* In-Ga-Zn oxide (amorphous, 2:3:1 metal atomic ratio), In atom (with a share of the trapped electrons; neighbours O at 2.18, 2.18 and 2.45 Å; nearest metal Zn at 2.77 Å; 3.02 Å from the defect) at interstitial H (charge -1; as a hydroxyl; nearest metals Zn at 2.3 Å, Ga at 2.5 Å, In at 2.7 Å, In at 3.0 Å and Ga at 3.1 Å): DFT-r2SCAN (remark: such values missed their lab check, which had only other elements; a learned potential made the glass; it may ionize in a larger cell; metals trap two of the electrons, and in HSE06 such forms are almost never as stable as charge +1; includes a lasting rearrangement of the glass) C_Q(¹¹⁵In) 278 MHz, η$_Q$ 0.59
* amorphous oxide of In and Zn in the atomic ratio 5:1, In atom (neighbours O at 2.02, 2.05, 2.11, 2.22 and 2.23 Å; nearest metal In at 3.26 Å; 2.85 Å from the defect) at interstitial H (charge +1; as a hydroxyl; nearest metals In at 2.6 Å, In at 2.8 Å, In at 2.9 Å, In at 2.9 Å and In at 3.1 Å): HSE06 on r²SCAN geometries (remark: such values missed their lab check, which had only other elements; a learned potential made the glass) C_Q(¹¹⁵In) 275 MHz, η$_Q$ 0.65
* amorphous In-Ga-Zn oxide (In:Ga:Zn = 4:1:1), In atom (neighbours O at 2.03, 2.09, 2.10, 2.20 and 2.27 Å; nearest metal Zn at 3.08 Å; 2.49 Å from the defect) at interstitial H (charge +1; as a hydroxyl; nearest metals In at 2.5 Å, In at 2.5 Å, In at 2.8 Å, In at 3.0 Å and In at 3.3 Å): LAK on r²SCAN geometries (remark: such values missed their lab check, which had only other elements; a learned potential made the glass) C_Q(¹¹⁵In) -204 MHz, η$_Q$ 0.57
* amorphous oxide of In and Ga in the atomic ratio 2:1, In atom (bonded to 6 O; 3.19 Å from the defect) at an O vacancy holding two H (charge +2; as one H on metal and a hydroxyl; the missing O was bonded to 1 In and 2 Ga; nearest metals Ga at 2.0 Å, Ga at 2.1 Å, In at 2.4 Å, In at 3.0 Å and Ga at 3.7 Å): DFT-r2SCAN (remark: such values missed their lab check, which had only other elements; a learned potential made the glass; the sign means little, as η is near 1) C_Q(¹¹⁵In) 263 MHz, η$_Q$ 0.97
* amorphous oxide of In and Zn in the atomic ratio 1:1, In atom (bonded to 5 O; 3.02 Å from the defect) at interstitial H (charge -1; as a hydroxyl; nearest metals Zn at 2.3 Å, In at 2.5 Å, Zn at 2.5 Å, Zn at 2.7 Å and In at 3.0 Å): LAK on r²SCAN geometries (remark: such values missed their lab check, which had only other elements; a learned potential made the glass; it may ionize in a larger cell; metals trap two of the electrons, and in HSE06 such forms are almost never as stable as charge +1; includes a lasting rearrangement of the glass; the sign means little, as η is near 1) C_Q(¹¹⁵In) -251 MHz
* amorphous oxide of In and Zn in the atomic ratio 2:1, In atom (bonded to 6 O at 2.10 to 2.30 Å) (the higher in coupling of 2 such), quenched structure 3, no defects: r²SCAN with semicore states (remark: such values missed their lab check, which had only other elements; a learned potential made the glass) C_Q(¹¹⁵In) 186 MHz
* amorphous In-Ga-Zn oxide (In:Ga:Zn = 2:1:3), In atom (bonded to 5 O; 3.60 Å from the defect) at an O vacancy holding one H (charge +1; as H on metal; the missing O was bonded to 1 Ga and 2 Zn; nearest metals Ga at 1.8 Å, Zn at 1.9 Å, Zn at 2.1 Å, Zn at 2.9 Å and Ga at 3.3 Å): LAK on r²SCAN geometries (remark: such values missed their lab check, which had only other elements; a learned potential made the glass) C_Q(¹¹⁵In) -222 MHz
* In$_2$O$_3$ in the amorphous phase, In atom (neighbours O at 2.02, 2.06, 2.06, 2.15 and 2.47 Å; nearest metal In at 3.31 Å; 3.27 Å from the defect) at interstitial H (charge +1; as a hydroxyl; nearest metals In at 2.6 Å, In at 2.7 Å, In at 3.1 Å, In at 3.3 Å and In at 3.4 Å): HSE06 on r²SCAN geometries (remark: such values missed their lab check, which had only other elements; a learned potential made the glass; includes a lasting rearrangement of the glass) C_Q(¹¹⁵In) 260 MHz, η$_Q$ 0.81